Task: estimate the r2SCAN meta-GGA result for Sc2RuAl3 (P63/mmc, #194).
Answer: phonon free energy F_ph(50 K) 42 meV atom⁻¹, phonon free energy F_ph(100 K) 40 meV atom⁻¹, phonon free energy F_ph(200 K) 27 meV atom⁻¹, phonon free energy F_ph(298 K) 5 meV atom⁻¹, phonon free energy F_ph(600 K) -106 meV atom⁻¹ and phonon free energy F_ph(1000 K) -311 meV atom⁻¹

Q: What does r²SCAN+rVV10 give for 2H-molybdenum ditelluride (at 600 kelvin)?
A: The κ_lat (a axis) is 13 W/(m K), the κ_L along b is 13 W/(m K) and the LTC along the c-axis is 1.2 W/(m K).

Task: estimate the r²SCAN + SOC result for electrons in the conduction band of KVO2(SeO4)·3H2O (P21, #4).
Answer: Seebeck coefficient at 300 K and a carrier concentration of 1e+18 cm⁻³ -733 uV/K, Seebeck coefficient at 300 K and a carrier concentration of 1e+19 cm⁻³ -535 uV/K, Seebeck coefficient at 300 K and a carrier concentration of 1e+20 cm⁻³ -338 uV/K and Seebeck coefficient at 300 K and a carrier concentration of 1e+21 cm⁻³ -148 uV/K

Q: What does r²SCAN + SOC give for Al3BC (P63/mmc, #194) (remark: The undoped crystal's own electrons and holes change the coefficient by 10 μV/K or more up to 10¹⁸ per cm³ at 600 K and up to 10¹⁹ at 900 K, and the second set's often at heavier doping and lower temperature too. Those values hang on the gap, and on giving electrons and holes the same relaxation time. r2SCAN usually makes a gap too narrow. HSE06 gives these bands a gap of 0.99 eV)?
A: The intrinsic carrier concentration n_i at T = 600 K is 7.8e+16 cm^-3 and the intrinsic carrier concentration n_i at T = 900 K is 1.4e+18 cm^-3.